{"compound": "polar orthorhombic (Pca21) ZrO2 with Ce on 12.5% of the cation sites, with the dopants filling adjacent cation planes in turn, normal to the polar phase's a axis", "system": "stress-free, Zr28Ce4O64 cell, uniform polarization reversal through the tetragonal structure", "method": "DFT-r2SCAN", "remark": "the same calculation in r2SCAN+rVV10 missed its lab check; real films switch at far lower fields", "E_c (intrinsic, max. path slope, forward) [MV/cm]": 7.1, "intrinsic coercive field from the maximum slope of the switching path, backward [MV/cm]": 7.2}
{"compound": "wurtzite AlN alloyed with Lu at 8.33% of the cation sites", "system": "(0001) film, +1% biaxial strain, Al44Lu4N48 SQS cell, homogeneous polarization switching via the h-BN-like structure", "method": "DFT-r2SCAN", "remark": "the same calculation in r2SCAN+rVV10 missed its lab check; real films switch at far lower fields", "E_c (intrinsic, max. path slope, forward) [MV/cm]": 31.8, "intrinsic coercive field from the maximum slope of the switching path, backward [MV/cm]": 31.7}
{"compound": "polar o-phase of Hf0.5Zr0.5O2 (Pca2₁)", "system": "(111) thin film, in-plane biaxial strain -3%, one Hf16Zr16O64 quasirandom supercell, homogeneous ferroelectric switching along the polar/spacer layer-exchange path", "method": "DFT-r2SCAN", "remark": "the same calculation in r2SCAN+rVV10 missed its lab check; real films switch at far lower fields", "E_c (intrinsic, max. path slope, forward) [MV/cm]": 12.8, "intrinsic coercive field from the maximum slope of the switching path, backward [MV/cm]": 12.4}
{"compound": "indium-doped wurtzite AlN, 8.33% of cation sites, column-ordered along the c direction", "system": "Al44In4N48 cell relaxed to zero stress, spatially uniform P reversal passing through the layered hexagonal configuration", "method": "DFT-PBEsol", "remark": "the same calculation in r2SCAN+rVV10 missed its lab check; real films switch at far lower fields", "E_c (intrinsic, max. path slope, forward) [MV/cm]": 31.9, "intrinsic coercive field from the maximum slope of the switching path, backward [MV/cm]": 32.2}
{"compound": "(Zn, Hf)-codoped w-GaN with Zn on 12.5% and Hf on 12.5% of cation sites", "system": "zero stress, single Ga36Zn6Hf6N48 SQS, homogeneous polarization switching via the nonpolar h-BN-like phase", "method": "DFT (LDA)", "remark": "the same calculation in r2SCAN+rVV10 missed its lab check; real films switch at far lower fields", "E_c (intrinsic, max. path slope, forward) [MV/cm]": 25.5, "intrinsic coercive field from the maximum slope of the switching path, backward [MV/cm]": 26.8}
{"compound": "polar orthorhombic (Pca21) ZrO2 with Lu on 6.25% of the cation sites and Nb on 6.25% of the cation sites", "system": "zero stress, single Zr28Lu2Nb2O64 SQS, homogeneous polarization switching via Pbcm, O ions crossing the cation planes", "method": "r2SCAN+rVV10", "remark": "this method missed its lab check; real films switch at far lower fields", "E_c (intrinsic, max. path slope, forward) [MV/cm]": 13.7, "intrinsic coercive field from the maximum slope of the switching path, backward [MV/cm]": 13.7}
{"compound": "Hf0.5Zr0.5O2:Ce (Pca2₁, Ce on 6.25% of cation sites)", "system": "(111) epitaxial film, biaxial strain of +3%, alloy modelled by one Hf15Zr15Ce2O64 SQS, spatially uniform switching by oxygen transit through the metal planes, via Pbcm", "method": "DFT-PBEsol", "remark": "the same calculation in r2SCAN+rVV10 missed its lab check; real films switch at far lower fields", "E_c (intrinsic, max. path slope, forward) [MV/cm]": 16.1, "intrinsic coercive field from the maximum slope of the switching path, backward [MV/cm]": 16.5}
{"compound": "wurtzite AlN alloyed with Sc at 8.33% of the cation sites", "system": "(0001) film, +1% biaxial strain, Al44Sc4N48 SQS cell, homogeneous polarization switching via the h-BN-like structure", "method": "r2SCAN+rVV10", "remark": "this method missed its lab check; real films switch at far lower fields", "E_c (intrinsic, max. path slope, forward) [MV/cm]": 30.5, "intrinsic coercive field from the maximum slope of the switching path, backward [MV/cm]": 30.5}
{"compound": "(Zn, Ta)-codoped w-GaN with Zn on 4.17% and Ta on 2.08% of cation sites", "system": "zero stress, single Ga45Zn2TaN48 SQS, homogeneous polarization switching via the nonpolar h-BN-like phase", "method": "DFT-PBEsol", "remark": "the same calculation in r2SCAN+rVV10 missed its lab check; real films switch at far lower fields", "E_c (intrinsic, max. path slope, forward) [MV/cm]": 35.4, "intrinsic coercive field from the maximum slope of the switching path, backward [MV/cm]": 35.4}
{"compound": "polar orthorhombic (Pca21) HfO2 with Ca on 3.12% of the cation sites and compensating vacancies on 1.56% of the O sites", "system": "(111) thin film, in-plane biaxial strain -1%, one Hf31CaO63 quasirandom supercell, homogeneous ferroelectric switching along the polar/spacer layer-exchange path", "method": "DFT-r2SCAN", "remark": "the same calculation in r2SCAN+rVV10 missed its lab check; real films switch at far lower fields", "E_c (intrinsic, max. path slope, forward) [MV/cm]": 14.2, "intrinsic coercive field from the maximum slope of the switching path, backward [MV/cm]": 12.5}
{"compound": "polar orthorhombic (Pca21) HfO2 with Al on 12.5% of the cation sites and Nb on 12.5% of the cation sites", "system": "stress-free cell, one SQS of composition Hf24Al4Nb4O64, uniform +P to -P reversal, polar ↔ spacer layers", "method": "DFT-PBEsol", "remark": "the same calculation in r2SCAN+rVV10 missed its lab check; real films switch at far lower fields", "E_c (intrinsic, max. path slope, forward) [MV/cm]": 9.3, "intrinsic coercive field from the maximum slope of the switching path, backward [MV/cm]": 7.1}
{"compound": "polar orthorhombic (Pca21) ZrO2 with Ga on 6.25% of the cation sites and F on 3.12% of the anion sites", "system": "stress-free, one quasi-random Zr30Ga2O62F2 cell, uniform polarization reversal through the tetragonal structure", "method": "r2SCAN+rVV10", "remark": "this method missed its lab check; real films switch at far lower fields", "E_c (intrinsic, max. path slope, forward) [MV/cm]": 7.7, "intrinsic coercive field from the maximum slope of the switching path, backward [MV/cm]": 5.0}
{"compound": "polar orthorhombic (Pca21) ZrO2 with Ge on 6.25% of the cation sites, with the dopants filling adjacent cation planes in turn, normal to the polar phase's c axis", "system": "stress-free, Zr30Ge2O64 cell, uniform polarization reversal through the tetragonal structure", "method": "DFT-PBEsol", "remark": "the same calculation in r2SCAN+rVV10 missed its lab check; real films switch at far lower fields", "E_c (intrinsic, max. path slope, forward) [MV/cm]": 7.9, "intrinsic coercive field from the maximum slope of the switching path, backward [MV/cm]": 7.9}
{"compound": "polar orthorhombic (Pca21) ZrO2 with Sr on 3.12% of the cation sites and compensating vacancies on 1.56% of the O sites", "system": "(111) epitaxial film, biaxial strain of -2%, alloy modelled by one Zr31SrO63 SQS, spatially uniform switching by oxygen transit through the metal planes, via Pbcm", "method": "DFT-r2SCAN", "remark": "the same calculation in r2SCAN+rVV10 missed its lab check; real films switch at far lower fields", "E_c (intrinsic, max. path slope, forward) [MV/cm]": 14.2, "intrinsic coercive field from the maximum slope of the switching path, backward [MV/cm]": 15.9}
{"compound": "polar orthorhombic (Pca21) HfO2 with Gd on 3.12% of the cation sites and Ta on 3.12% of the cation sites", "system": "zero stress, single Hf30GdTaO64 SQS, homogeneous polarization switching via Pbcm, O ions crossing the cation planes", "method": "DFT (LDA)", "remark": "the same calculation in r2SCAN+rVV10 missed its lab check; real films switch at far lower fields", "E_c (intrinsic, max. path slope, forward) [MV/cm]": 19.5, "intrinsic coercive field from the maximum slope of the switching path, backward [MV/cm]": 20.9}
{"compound": "ZrO2:Ti (Pca2₁, Ti on 6.25% of cation sites)", "system": "(111) epitaxial film, biaxial strain of +3%, alloy modelled by one Zr30Ti2O64 SQS, spatially uniform switching by oxygen transit through the metal planes, via Pbcm", "method": "r2SCAN+rVV10", "remark": "this method missed its lab check; the polar phase is strongly distorted; real films switch at far lower fields", "E_c (intrinsic, max. path slope, forward) [MV/cm]": 13.5, "intrinsic coercive field from the maximum slope of the switching path, backward [MV/cm]": 14.5}
{"compound": "wurtzite Al0.75Sc0.25N alloyed with In at 8.33% of the cation sites", "system": "zero stress, single Al32Sc12In4N48 SQS, homogeneous polarization switching via the nonpolar h-BN-like phase", "method": "DFT (LDA)", "remark": "the same calculation in r2SCAN+rVV10 missed its lab check; real films switch at far lower fields", "E_c (intrinsic, max. path slope, forward) [MV/cm]": 15.9, "intrinsic coercive field from the maximum slope of the switching path, backward [MV/cm]": 15.2}
{"compound": "polar orthorhombic (Pca21) HfO2 with Mg on 6.25% of the cation sites and compensating vacancies on 3.12% of the O sites", "system": "zero stress, single Hf30Mg2O62 SQS, homogeneous polarization switching via Pbcm, O ions crossing the cation planes", "method": "DFT-r2SCAN", "remark": "the same calculation in r2SCAN+rVV10 missed its lab check; real films switch at far lower fields", "E_c (intrinsic, max. path slope, forward) [MV/cm]": 22.7, "intrinsic coercive field from the maximum slope of the switching path, backward [MV/cm]": 17.5}
{"compound": "wurtzite ZnO alloyed with Mg at 33.3% of the cation sites", "system": "(0001) film, 0% biaxial strain, Zn32Mg16O48 SQS cell, homogeneous polarization switching via the h-BN-like structure", "method": "DFT-r2SCAN", "remark": "the same calculation in r2SCAN+rVV10 missed its lab check; real films switch at far lower fields", "E_c (intrinsic, max. path slope, forward) [MV/cm]": 23.8, "intrinsic coercive field from the maximum slope of the switching path, backward [MV/cm]": 23.9}
{"compound": "Hf0.5Zr0.5O2 (polar orthorhombic, Pca2_1) co-doped with Al on 6.25% and Si on 3.12% of cation sites, with charge-compensating vacancies on 1.56% of the O sublattice", "system": "zero stress, single Zr15Hf14Al2SiO63 SQS, homogeneous polarization switching via Pbcm, O ions crossing the cation planes", "method": "DFT-r2SCAN", "remark": "the same calculation in r2SCAN+rVV10 missed its lab check; the polar phase is strongly distorted; real films switch at far lower fields", "E_c (intrinsic, max. path slope, forward) [MV/cm]": 15.0, "intrinsic coercive field from the maximum slope of the switching path, backward [MV/cm]": 36.2}
{"compound": "wurtzite Ga0.75Sc0.25N with Lu on 8.33% of the cation sites", "system": "stress-free, one quasi-random Ga32Sc12Lu4N48 cell, uniform polarization reversal through the layered hexagonal structure", "method": "DFT-PBEsol", "remark": "the same calculation in r2SCAN+rVV10 missed its lab check; real films switch at far lower fields", "E_c (intrinsic, max. path slope, forward) [MV/cm]": 18.8, "intrinsic coercive field from the maximum slope of the switching path, backward [MV/cm]": 18.3}
{"compound": "polar orthorhombic (Pca21) HfO2 with La on 6.25% of the cation sites and Ta on 6.25% of the cation sites", "system": "stress-free, one quasi-random Hf28La2Ta2O64 cell, uniform polarization reversal with the polar and spacer layers swapping roles", "method": "DFT-r2SCAN", "remark": "the same calculation in r2SCAN+rVV10 missed its lab check; another path to the same state is lower; real films switch at far lower fields", "E_c (intrinsic, max. path slope, forward) [MV/cm]": 13.4, "intrinsic coercive field from the maximum slope of the switching path, backward [MV/cm]": 14.3}
{"compound": "polar orthorhombic (Pca21) HfO2", "system": "stress-free, uniform polarization reversal with oxygen crossing the cation planes, through Pbcm", "method": "DFT-PBEsol", "remark": "the same calculation in r2SCAN+rVV10 missed its lab check; real films switch at far lower fields", "E_c (intrinsic, max. path slope, forward) [MV/cm]": 18.0, "intrinsic coercive field from the maximum slope of the switching path, backward [MV/cm]": 18.0}
{"compound": "polar orthorhombic (Pca21) HfO2 with Y on 12.5% of the cation sites and Ta on 12.5% of the cation sites", "system": "0 GPa, one Hf24Y4Ta4O64 quasirandom supercell, spatially uniform +P to −P switching, tetragonal pathway", "method": "r2SCAN+rVV10", "remark": "this method missed its lab check; real films switch at far lower fields", "E_c (intrinsic, max. path slope, forward) [MV/cm]": 13.1, "intrinsic coercive field from the maximum slope of the switching path, backward [MV/cm]": 14.8}